Calculated properties

Calculations on In2AsTe in P4/mmm with DFT (r2SCAN) yield a net magnetization of 0.00 μB/atom.

Calculations on NaLaScSbO6 in Pc with DFT (r2SCAN) yield a net magnetization of 0.00 μB/atom.

Calculations on SrCd4O5 in I4/m with DFT (r2SCAN) yield a net magnetization of 0.00 μB/atom.

With DFT (r2SCAN), we obtain for Ba2CaCu2HgO6 in P4/mmm a net magnetization of 0.00 μB/atom.